formula	space group	theory	DOS within ~0.4 eV of E$_{F}$ [states/eV per atom]
U$_{2}$RhCd$_{8}$ intermetallic	P4/mmm	HISS	0.434